First-principles data

| compound | system | theory | remark | core-level C 1s binding-energy shift (relative to C bonded to 3 H and C in gaseous Zr(NEtMe)4) [eV] | initial-state part of the C 1s shift (relative to C bonded to 3 H and C in gaseous Zr(NEtMe)4) [eV] | final-state (screening) part of the C 1s shift (relative to C bonded to 3 H and C in gaseous Zr(NEtMe)4) [eV] |
|---|---|---|---|---|---|---|
| α-quartz SiO2(0001) with a geminal silanol density of 9.7 nm⁻² | C atom (in C12H33N4Zr; bonded to 3 H and C; C-C 1.52 Å; one of 3 alike) of reacted Zr(NEtMe)4 (turned into C12H33N4Zr (with H from the slab, on O)), coverage 0.70 per nm² | r2SCAN ΔSCF on r2SCAN+rVV10 geometries | not checked against measurements; other products may be lower | -0.07 | 0.54 | -0.61 |